Simulation summary

| Compound | Symmetry | System | Functional | Volume [Å³ per atom] |
|---|---|---|---|---|
| Pb₃SnTe₄ | P4/mmm | +1.2% (001) biaxial strain | AM05 | 34.3 |
| MgO₂Zn | C2/m | uniaxially strained by -1.2% along [100] | MACE-MPA-0 (machine-learned potential) | 9.9 |
| ZrTiO₄ (zirconium titanate) | I4̄m2 | - | GGA-PBEsol | 12.8 |
| Cu₃S₃SeV | R3m | +0.75% (0001) biaxial strain | GGA-PBEsol | 19.5 |